Simulation summary

Within TASK, an O vacancy with added 2 H near the interface of SiO2 on the polar faces of 4H-SiC (0.9 Å into the amorphous SiO₂ from interface 1, the Si face (0001) of 4H-SiC against SiO₂) (remark: one site in one model; the passivant doesn't stay bonded at the defect; the same calculation in HSE06 missed its lab check) is found to have a transition level above valence band of 4H-SiC (+2/0) of 0.47 eV.